## gaseous SiCl4⁺, doublet, cation of: silicon tetrachloride
ωB97X-D3(BJ) results
ZPE: 0.196 eV
lowest harmonic vibrational frequency: 121 cm^-1
highest harmonic frequency ω_max: 738 cm^-1

## amorphous InGaZnO4 (cooled at 270 K/ps), O atom (neighbours Zn at 1.93 Å (which has 4 O), Zn at 1.97 Å (3 O), In at 2.01 Å (4 O); 2.52 Å from the defect) at an O vacancy holding one H (charge -1; as H on metal; the missing O was bonded to 2 In, 1 Ga and 1 Zn; nearest metals Zn at 1.8 Å, In at 1.8 Å, Ga at 1.9 Å, In at 2.7 Å and Ga at 3.3 Å)
r²SCAN ΔSCF results
remark: not checked against measurements; a learned potential made the glass; it may ionize in a larger cell; metals trap two of the electrons, and in HSE06 such forms are almost never as stable as charge +1; includes a lasting rearrangement of the glass; without the cell's charged background, about 0.2 eV higher per unit of positive charge
O 1s binding energy relative to the average for oxygen in the defect-free film: -0.46 eV

## SrHg₂In₂ [#139], DFT-r2SCAN optimised crystal structure
LAK results
areal ballistic conductance for transport normal to the (001) plane: 0.394 ×10¹⁵ S/m²
areal ballistic conductance for transport normal to the (100) plane: 0.528 ×10¹⁵ S/m²
areal ballistic conductance for transport normal to the (110) plane: 0.515 ×10¹⁵ S/m²
areal ballistic conductance for transport normal to the (101) plane: 0.531 ×10¹⁵ S/m²
areal ballistic conductance for transport normal to the (111) plane: 0.515 ×10¹⁵ S/m²

## amorphous Si3N4 with 4.3 NH2 and 4.3 NH per nm², reaction Mo(CO)6 → Mo(CO)5* + CO at a full inhibitor layer of hexafluoroacetylacetone (enol) (bound by Hhfac + NH2* → C5HO2F6* + NH3; 1.7 per nm²), 1.16 nm² cell, gas at 10 Pa
transition-state theory on rev-vdW-DF2//r²SCAN+rVV10 results
remark: not checked against measurements; its edge-sharing tetrahedra may be unusually reactive; one patch of a glass that a learned potential made; the slab has a lower form; with estimated vibrations
base-10 logarithm of the per-site net rate in s⁻¹ at 150 °C, assuming no competing reactions: -23.1
base-10 logarithm of the per-site net rate in s⁻¹ at 250 °C, assuming no competing reactions: -18.8
base-10 logarithm of the per-site net rate in s⁻¹ at 350 °C, assuming no competing reactions: -15.8

## In interstitial in hydrogenated amorphous silicon nitride (a-SiN:H, 20 at.% H), mean of per-cell minimum-energy sites
DFT-r2SCAN results
remark: not checked against measurements; the glass is a bond-switching model; the guest binds to a flaw of the glass in some cells
charge-state transition level (+/3+) referenced to the VBM: 0.27 eV
charge-state transition level (0/+) referenced to the VBM: 2.64 eV

## tetragonal (P42/nmc) ZrO₂ supercell with 12.5 Y atoms per 100 cation sites and 3.12 compensating vacancies per 100 O sites, with the dopants filling consecutive cation planes stacked along [001] of the polar phase, Zr₂₈Y₄O₆₂ supercell, cell shape and volume relaxed to zero stress
DFT (LDA) results
remark: the same calculation in r2SCAN+rVV10 missed its lab check; the cell is held, and may deform if free
mean strain-clamped static permittivity, electronic plus ionic: 30.6
lowest eigenvalue of the clamped static dielectric tensor: 28.8
intermediate principal static dielectric constant at constant strain: 30.9
ε_max^S (static, largest principal value): 32.3

## alpha-quartz SiO₂, Cu dopant on a Si site, charge -1, spin 1, about C2 symmetry, nucleus: Cu with 4 O at 1.81 to 1.82 Å, part of the defect and with the most spin
PBEsol on HSE06 geometries results
remark: transition-metal guests' couplings missed their lab check; much of the isotropic part may be the PAW potential's error; the orbital term is left out, and may be large
copper-63 isotropic hyperfine parameter: -147 MHz

## F at the Rh(111)/TaN(0001) coincidence interface with N-terminated WC-type TaN, solute on the most open Rh site, one per 1.00 nm², 16:13 cell match, 13.9° rotation, TaN strain 1.5% and 1.5%
DFT-r2SCAN results
remark: not checked against measurements; an idealized interface, with no sites tried inside the TaN
energy change on moving the solute from a substitutional site in bulk Rh to the segregation site: -0.29 eV

## a-InGaO (In:Ga = 3:1), O atom (bonded to 2 In and 2 Ga; to 2 In and 1 Ga without the defect; 2.51 Å from the defect) at an O vacancy holding two H (charge 0; as two H on metals; the missing O was bonded to 1 In and 2 Ga; nearest metals Ga at 1.9 Å, Ga at 2.0 Å, In at 2.3 Å, In at 3.2 Å and Ga at 3.2 Å)
HSE06 on r²SCAN geometries results
remark: such values missed their lab check; a learned potential made the glass
C_Q(¹⁷O): 3.00 MHz

## bare Ru(0001), reaction Ru(chd)(CO)3 → Ru(chd)(CO)2* + CO* (Ru(chd)(CO)3 = tricarbonyl(1,3-cyclohexadiene)ruthenium) at a full inhibitor layer of butylphosphonic acid (bound by BuPO3H2 → PC4H10O3* + ½ H2; 5.7 per nm²), 1.57 nm² cell, gas at 10 Pa
transition-state theory on optB88-vdW//r²SCAN+rVV10 results
remark: not checked against measurements; a surface atom is drawn up, over an unknown barrier; from a constrained structure, not a true saddle; other bonds change too; the final products' energy is unknown; the reference layer relaxed to a lower form; the top may be a constrained point on the way into the layer; with estimated vibrations
base-10 logarithm of the per-site net rate in s⁻¹ at 150 °C, assuming no competing reactions: -67.1
base-10 logarithm of the per-site net rate in s⁻¹ at 250 °C, assuming no competing reactions: -55.0
base-10 logarithm of the per-site net rate in s⁻¹ at 350 °C, assuming no competing reactions: -46.8

## gaseous Cr(PF3), name: (trifluorophosphine)chromium
binary-encounter-Bethe (BEB) theory on Hartree-Fock orbitals with an ωB97M-V threshold results
remark: not checked against measurements; Hartree-Fock's electronic state may differ from DFT's
total electron-impact ionization cross section at 8 eV: 0.766 Å²
total electron-impact ionization cross section at 10 eV: 1.42 Å²
total electron-impact ionization cross section at 12 eV: 2.11 Å²
total electron-impact ionization cross section at 15 eV: 2.97 Å²
total electron-impact ionization cross section at 20 eV: 4.12 Å²
total electron-impact ionization cross section at 30 eV: 6.25 Å²

## gaseous IrCp(py)⁻, doublet, rearranged, anion of: (cyclopentadienyl)(pyridine)iridium
ωB97X-D3(BJ) results
remark: the ion is at best metastable
Hirshfeld charge on Ir: 0.08 e
Hirshfeld ρ_s(Ir): 0.25

## amorphous 1:3:2 indium-gallium-zinc oxide, O atom (bonded to 2 In, 1 Ga and 1 Zn at 1.86 to 2.39 Å), defect-free, melt-quenched sample 2
DFT-r2SCAN results
remark: such values missed their lab check; a learned potential made the glass
C_Q(¹⁷O): -2.48 MHz
quadrupolar asymmetry parameter η_Q: 0.82

## TiCr₂ [#227]
DFT-r2SCAN results
lattice parameter a: 6.822 angstrom
measured: a = 6.993 Å (C15)

## wurtzite AlN [#186], antisite Al on the N sublattice, minimum-energy configuration at every charge state
DD-r²SCAN results
remark: not checked against measurements
lowest principal value of the force dipole tensor at defect charge q = 0 (positive when it dilates the crystal): 25.0 eV
intermediate eigenvalue of the elastic dipole tensor in charge state 0 (positive for lattice expansion): 25.0 eV
maximum eigenvalue of the elastic dipole tensor P_ij for q = 0 (positive = expansive): 31.6 eV

## amorphous Ta2O5, one N2 molecule, at one cell's lowest site, centred 2.29 Å from the nearest atom of the undisturbed glass, closest contact N to O 2.47 Å
r²SCAN+rVV10 results
remark: not checked against measurements; a learned potential made the glass
incorporation energy relative to the isolated gas species (negative if bound): 0.66 eV
ZPE correction to E_sol: 0.07 eV

## O at the Rh(111)/Ti(0001) coincidence interface, 16:13 surface-cell matching with a 13.9° twist, titanium strained in plane by 1.6% and 1.6%, one interstitial solute per 1.00 nm² at its most stable site
DFT-r2SCAN results
remark: not checked against measurements; an idealized interface, with no sites tried inside the Ti; a lower structure may exist
energy change on moving the solute from an interstitial site in bulk Rh to the segregation site: -5.73 eV

## the reaction AlI2* → AlI* + I* on Al/Sc-terminated Al3Sc(111)
rev-vdW-DF2 results
remark: this method puts whole depositions too far uphill
energy change of the surface reaction, each species adsorbed on its own: -0.18 eV

## surface-fluorinated α-Al₂O₃(0001), 15.3 F nm⁻², ligand transfer F* + Si(CH3)4 → CH3* + SiF(CH3)3, which hands CH3 to a top Al atom (originally bonded to 3 O and 3 F), lateral cell area of 1.37 nm²
transition-state theory on r²SCAN+rVV10 results
remark: this method missed its lab check on barriers; a surface atom is also pulled from its site
log10(k/s⁻¹) from the adsorbed state at 150 °C: -26.9
log10(k/s⁻¹) from the adsorbed state at 250 °C: -19.1
log10(k/s⁻¹) from the adsorbed state at 350 °C: -13.9

## process CH₃C(O)OOH + GeH(OH)(SiH₃)₂ → CH₃COOH + Ge(OH)₂(SiH₃)₂ in the aqueous phase, non-ionized species at 1 mol·L⁻¹ in pure water, solvent not modeled explicitly
ωB97M-V/C-PCM//B3LYP-D4 results
remark: checked against only a few measurements
reaction free energy at 25 °C: -369.6 kJ mol⁻¹

## CH₂NH₂* → CH₂NH* + H* on Si-terminated TiSi(210) (b < c < a)
optB88-vdW//rev-vdW-DF2 results
remark: the same calculation in rev-vdW-DF2 missed its lab check
activation energy (E_a) relative to the adsorbed reactant state: 1.12 eV

## dangling bond on a silicon atom with two Si and one O nearest neighbors, in the vicinity of the HfO₂/Si(001) interface, 0.6 Å into the Si from interface 2, the lower (001) face of Si against HfO2, total charge 0, reaction: Si-H + H′2 → Si-H′ + HH′
r²SCAN+rVV10 results
remark: one path at one site in one model; the reactants have a lower arrangement; the same calculation in HSE06 missed its lab check
forward activation energy: 1.65 eV

## tetragonal P4mm BaTiO₃(001) ferroelectric capacitor with Ir(001) electrodes under short-circuit boundary conditions, 16 cation planes thick, ending in TiO2 below and BaO above, fcc Ir strained to fit the film, abrupt single-domain model, polarized away from the top interface
PBEsol with a finer k-mesh on r²SCAN+rVV10 geometries results
remark: the same calculation in HSE06 missed its lab check; carriers spilled into the film in r2SCAN+rVV10, so barriers and fields reflect a pinned band edge, not the interface
n-type Schottky barrier with polarisation pointing away from the interface: -0.03 eV
E_C − E_F at the interface that the polarisation points towards: -0.20 eV
p-type SBH (polarization away from the interface): 1.84 eV
hole SBH at the interface on the head side of the polarization vector: 2.02 eV

## parallel-stacked HfSe₂ (top)/GaSe (bottom) bilayer in the AbbA BcA configuration, stacking notation starts at the bottom, capitals mark anions, common in-plane lattice imposed on the layers
optB86b-vdW results
remark: not checked against measurements; sensitive to the choice of valence shells
vertical distance between the nearest atomic planes of adjacent layers: 3.126 angstrom